Formula & System & Theory & Remark & Result \\
\hline
low-density amorphous structure of InGaZnO₄ at 5.24 grams per cubic centimetre & Zn atom (with a share of the trapped electrons; neighbours O at 1.92, 1.94 and 2.02 Å; nearest metal In at 2.64 Å; 1.94 Å from the defect) at an O vacancy holding one H (charge -1; as H on metal; the missing O was bonded to 1 In, 1 Ga and 1 Zn; nearest metals In at 1.5 Å, Ga at 1.7 Å, Zn at 1.9 Å, Zn at 3.4 Å and Zn at 3.4 Å) & r²SCAN & a learned potential made the glass; metals trap two of the electrons, and in HSE06 such forms are almost never as stable as charge +1 & s-electron gain inside the atomic sphere vs. the same atom with no defect 0.05 \\
Si-doped tetragonal Hf₀.₅Zr₀.₅O₂ (P42/nmc) with 6.25% of the cation sites substituted & in-plane lattice fixed to the polar phase's (111) plane at -2% biaxial strain, most stable orientation of this phase, one Hf₁₅Zr₁₅Si₂O₆₄ special quasirandom structure & LDA & not checked against measurements; the tetragonal cell is distorted, and is tetragonal only on average & one third of the trace of the optical dielectric tensor 5.19 \\
bismuth ad-atom on a single freestanding sheet of 2H-phase MoS₂ & - & r2SCAN+rVV10 & not checked against measurements & binding energy of the free neutral atom to the sheet (positive if bound) 0.32 eV \\
amorphous SiO2 with 4.1 OH per nm², carrying the product of O-H* + Mo(PhEt)2 → O-Mo(PhEt)(PhEt·H)* & reaction Mo(PhEt)(PhEt·H)* + H2 → MoH(PhEt)(PhEt·H)* + H* (with that H on an atom that held the fragment), lateral cell area 1.45 nm², under 10 Pa of gas & transition-state theory on ωB97M-V//r2SCAN+rVV10 & not checked against measurements; a by-product's leaving isn't counted; a lower path may exist; a product has no bond to the surface, and might desorb; a structure isn't fully relaxed; one patch of a glass that a learned potential made; other bonds change too; the precursor's own reaction is doubtful; the product can fall back, so it assumes a further step that takes 1 s; the saddle covers only part of the step; the slab has a lower form & log10 of the net turnover frequency in s⁻¹ at 150 °C, neglecting competing reactions -10.9; log10 of the net turnover frequency in s⁻¹ at 250 °C, neglecting competing reactions -10.8; log10 of the net turnover frequency in s⁻¹ at 350 °C, neglecting competing reactions -10.8; log10 of the net turnover frequency in s⁻¹ at 450 °C, neglecting competing reactions -10.8 \\
monoclinic P21/c Hf₀.₅Zr₀.₅O₂ with 12.5% cation-site Bi doping and 3.12% of O sites vacant for charge compensation & zero external stress, random alloy modelled by one Hf₁₄Zr₁₄Bi₄O₆₂ SQS & r²SCAN & not checked against measurements & smallest pseudocubic lattice constant 5.196 Å; intermediate edge length of the pseudocubic cell 5.225 Å; longest pseudocubic lattice parameter 5.421 Å \\
the gas-phase reaction RhCl(PF3)2 → Rh(PF3)2 + Cl & - & ωB97M-V//PBE0-D3(BJ) & not checked against measurements & DH_298 (bond dissociation enthalpy) 353.9 kJ/mol; reaction free energy at 298 K and 1 bar 313 kJ/mol; reaction free energy at 500 K and 1 bar 283 kJ/mol; reaction free energy at 700 K and 1 bar 254 kJ/mol \\
In–Sb bond oxidation in In(OH)₂(H₂O)-SbH₂ (InSb cluster model) by aqueous H₂O₂ & microsolvated by 3 additional H2O, c(etchant) = 1 mol/L, oxidation in multiple steps & B3LYP-D4/C-PCM & this method missed its lab check; the metal has fewer neighbors than in many solids, so may react far more easily than its film; the metal may hold too few waters; ωB97M-V's barriers on metals are below measured ones & Gibbs free energy increase at 25 °C between the two points that define the ωB97M-V barrier 96.4 kJ/mol \\
full-Heusler Ni₂NbSn & relaxed using the r2SCAN functional & r2SCAN + SOC + Boltzmann transport with a constant mean free path & the same calculation in r2SCAN missed its lab check; the lattice has imaginary phonons at 295 K in one or more functionals & 295 K Hall concentration (unsigned, from the mean Hall coefficient) 1.96 ×10²² cm⁻³; μH(295 K) per nm of mean free path 2.68 cm2/V·s \\
gaseous GeClI3⁻ & doublet, anion of: chlorotriiodogermane & ωB97X-D3(BJ) & - & zero-point energy 0.075 eV; harmonic frequency of the softest vibrational mode 14 cm⁻¹; highest harmonic frequency 363 cm⁻¹ \\
Mo(NH₃)Br₄/β-Mo₂N(001) (mixed Mo/N termination) & - & RPBE//rev-vdW-DF2 & the same calculation in rev-vdW-DF2 missed its lab check & reaction energy to form it from solid molybdenum and gaseous HBr, NH₃ and H₂ -5.37 eV \\
aqueous conversion of [Ta(HCO3)(OH)4(H2O)] (distorted octahedral, singlet, ligand bound by 1 O, protonated at O) to [Ta(CO3)(OH)3(H2O)] (octahedral, singlet, ligand bound by 2 O) & balanced by liquid water; ligand, in any protonation state: carbonate & LC-ωPBE-D3(BJ)/SMD//B3LYP-D4 with no outer waters & not checked against measurements & ΔG° at 25 °C -7.4 kJ/mol \\
hydroxylated m-HfO₂(1̄11) with terminal and bridging OH coverages of 2.3 and 2.3 nm⁻² & O atom (bonded to C, and to Hf of the surface; accepting an H bond from O) of intact adsorbed acetylacetone (enol), surface concentration Γ = 0.76 nm⁻² & r2SCAN ΔSCF on r2SCAN+rVV10 geometries & not checked against measurements; at best metastable, as a reacted form is lower; a bond of the surface opens & ΔBE(O 1s) relative to gas-phase acacH (O bonded to C) -1.06 eV; initial-state part of the O 1s shift (relative to O bonded to C in gaseous Hacac) 0.26 eV; final-state (screening) part of the O 1s shift (relative to O bonded to C in gaseous Hacac) -1.32 eV \\